| formula | symmetry | case | method | remark | result |
|---|---|---|---|---|---|
| H-covered Ge(001)-2×1 | - | neutral Sn atom on Ge's site, 1.28 nm² cell | rev-vdW-DF2//r²SCAN+rVV10 | r2SCAN+rVV10 missed its lab check | ΔE(9→6), negative when favorable -0.01 eV |
| cleavage of the Zn–O bond in the Zn(OH)(H2O)2–OIn(OH)2(H2O) cluster (a model of In, Ga, Zn or Sn oxide, e.g. IGZO or ITO) by aqueous HF2⁻ | - | with 3 extra explicit water molecules and 1 M etchant, route where the new group first attaches to the metal | B3LYP-D4/C-PCM | this method missed its lab check; the metal has fewer neighbors than in many solids, so may react far more easily than its film; the metal may hold too few waters; ωB97M-V's barriers on metals are below measured ones; forms with a further bridge, which can be much lower, were left out | increase in Gibbs energy at 25 °C across the pair of points setting the barrier in ωB97M-V 37.2 kJ/mol |
| substrate-free HfO2 film with a thickness of 6 cation layers, cut parallel to the (001) plane of the polar Pca21 crystal | - | polar axis c, 1×2 cell, with 2 × (OH⁻ added on the positive face and H⁺ added on the negative face), doped with 1 Y for Hf and 1 interstitial H per 52 Å² cell, dopants in the outermost cation layer at the polarization's positive face | one-shot HSE06 on r²SCAN+rVV10 orbitals and geometries | not checked against measurements; sensitive to the arrangement of H; the k-mesh can miss a band edge | IE (positive polar face) 7.04 eV; ionisation energy I of the surface with negative bound charge 6.52 eV; electron affinity of the positive polar surface 1.84 eV; electron affinity χ of the negatively poled surface 1.32 eV; computed energy gap (counting any surface states) 5.19 eV |
| the aqueous cleavage of the Si-O bond of Si(OH)3-OSiH3 (a cluster model of SiO2) by HF | - | no further explicit waters, etchant at 1 mol/L, associative path | ωB97M-V/C-PCM//B3LYP-D4 | this method missed its lab check; the change with temperature is unreliable | log10 of the per-bond transition state theory rate in s⁻¹ at 80 °C in 1 M etchant -3.2 |
| GaN, layered hexagonal, buckling suppressed by constraint, Gd dopant on 8.33% of cation sites | - | in-plane cell vectors of the wurtzite phase's (0001) plane scaled by +2% biaxial strain, one special quasi-random Ga44Gd4N48 cell | r²SCAN+rVV10 | - | ECN(Ga) 3.2; mean bond length of gallium atoms 1.898 angstrom; ECN(Gd) 4.3; mean bond length of gadolinium atoms 2.226 angstrom; ECN(N) 3.1; mean bond length of nitrogen atoms 1.903 angstrom |
| GeSi3 | P-4m2 | interstitial Mn, an ordered alloy | DD-RSH-CAM | a lower state may be missing; a less sure level; may be too deep; less sure for a partly filled d or f shell; a charge may not be stable; this method missed its lab check | ε(2+/+) − Ev 0.65 eV; Ec − ε(2+/+) 0.24 eV; ε(+/0) − Ev 0.86 eV; Ec − ε(+/0) 0.03 eV |
| rhombohedral ZnInGaO4 | R3m | oxygen monovacancy (V_O), direction-averaged, ordered crystal model, O site in a 3 Ga/1 Zn coordination shell, defect charge q = +2, N_def = 1×10^20 cm^-3, phonon-electron scattering omitted | HSE06 (partly with r²SCAN force constants) + T-matrix and Boltzmann transport | the same calculation in r2SCAN missed its lab check on dopants that give free carriers; the defect's scattering is probably a little low; the change in the bonds probably reaches beyond the atoms calculated; the real, disordered material conducts heat much less well; a lower structure may have been missed; this charge state may not be the stable one | kL (T = 300 K, boundary scattering length 20 nm) 4.91 W m⁻¹ K⁻¹; kL (T = 300 K, boundary scattering length 100 nm) 8.38 W m⁻¹ K⁻¹; kL (T = 300 K, boundary scattering length 1000 nm) 14.1 W m⁻¹ K⁻¹ |
| Ti(C6H6) adsorbed on Si-terminated TiSi(210) (axes b < c < a) | - | - | rev-vdW-DF2 | - | d_min(Ti–Si), adsorbate Ti to surface Si 2.43 angstrom; shortest Ti_ads–Ti_surf distance 2.95 angstrom; d_min(C–Ti), adsorbate C to surface Ti 2.56 angstrom; maximum Ti-C bond length within the adsorbate 2.38 angstrom; maximum C–C bond distance in the adsorbate 1.46 angstrom |
| surface reaction NH3* + Cl* → NH2* + HCl* on the Si-terminated (112) surface of tetragonal MoSi2 | - | - | RPBE//rev-vdW-DF2 | not checked against measurements | reaction energy relative to isolated adsorbed species, without coadsorbate interactions 1.15 eV |
| α-quartz SiO2(0001) with 9.7 geminal silanols per nm² | - | etch step (*O)2SiF(OH) + HF(g) + NH3(g) → (*O)2SiF2 + H2O(g) + NH3(g) (HF replacing OH, with NH3 as the proton's relay), 1.44 nm² cell | transition-state theory on rev-vdW-DF2//r²SCAN+rVV10 | r2SCAN+rVV10 missed its lab check on barriers; a higher saddle may lie on the way; a lower adsorbed state, with the proton already passed, may exist; a proton is already shared or passed in the adsorbed state; the products lie above the transition state; the saddle covers only a later part of the step; the saddle may be that of another motion | log10 of the rate constant in s⁻¹ for passage from the adsorbed state through the TS at 25 °C 1.1; log10 of the rate constant in s⁻¹ for passage from the adsorbed state through the TS at 250 °C 6.8; log10 of the rate constant in s⁻¹ for passage from the adsorbed state through the TS at 600 °C 9.8 |
| H_i in a-In-Ga-O (In:Ga = 1:2) | - | - | DD-PBE0 | a learned potential made the glass; not checked against measurements; some of its traps are shallow in r2SCAN, and may ionise in a larger cell | standard deviation of the (+1/-1) charge transition level over sites 0.22 eV; standard deviation of the (+1/-1) charge transition level over sites, after any downhill hop in each charge state 0.22 eV |
| Hf0.5Zr0.5O2 in the polar orthorhombic Pca2_1 structure with Al replacing 6.25% and Gd replacing 6.25% of the cations, charge-balanced by vacancies on 3.12% of the O sites | - | 0 GPa, Hf14Zr14Al2Gd2O62 quasirandom supercell, single configuration, single domain, 1-axis on the long axis, 3-axis on the polarization vector as defined from cubic fluorite | r²SCAN+rVV10 | not checked against measurements | C11 319 GPa; C22 381 GPa; C33 362 GPa; C23 130 GPa; C13 122 GPa; C12 148 GPa |